First-principles data

With DFT-PBEsol, we obtain for diffusion of titanium along the Σ3 (111)[1-10] symmetrical tilt grain boundary in face-centered cubic copper (remark: the same calculation in r2SCAN missed its lab check) an E_seg relative to the most stable bulk Cu site (negative = bound) of 0.02 eV.

With RPBE, we obtain for manganese diffusion along the CSL heterointerface of Cu(111) and Mo(110) (10:8 surface unit cells, twist angle 5.3°, in-plane strain in Mo of 0.3% and -1.7%) (remark: the same calculation in r2SCAN missed its lab check; an idealized interface) an E_seg relative to the most stable bulk Cu site (negative = bound) of -0.26 eV.

With DFT-PBEsol, we obtain for boundary diffusion of Ge along the commensurate (coincidence) Cu(111)/3C-SiC(111) interface, Si termination (13:9 supercell match, relative rotation 13.9°, with the strain (-1.4% and -1.4%) applied to SiC) (remark: the same calculation in r2SCAN missed its lab check; an idealized interface) an E_seg relative to the most stable bulk Cu site (negative = bound) of -0.33 eV.

Calculations on Bi hopping along the Cu/TiN coincidence interface (Cu(111) ∥ TiN(111), N-terminated) (4:3 supercell match, relative rotation 30°, with the strain (-2.4% and -2.4%) applied to TiN) with DFT-PBEsol (remark: the same calculation in r2SCAN missed its lab check; an idealized interface) yield an E_seg relative to the most stable bulk Cu site (negative = bound) of -0.11 eV.